Calculated properties

formula; case; theory; remark; mixing energy relative to isostructural Mo₂SeS₃ and Mo₂Te₃Se sheets [meV per atom]
Mo₄Te₅Se₂S; two-dimensional structure; WC; doubtful: it includes the strain energy of another functional's geometry; -2.707
Mo₂Te₂SeS; two-dimensional structure; LDA; doubtful: it includes the strain energy of another functional's geometry; 1.539